DFT results

| crystal | symmetry | method | remark | enthalpy of mixing ΔH_mix from the R3m end members InSe and InS [meV/atom] |
|---|---|---|---|---|
| ordered InSe0.25S0.75 | R3m | PBE0 | doubtful: it includes the strain energy of another functional's geometry | 5.932 |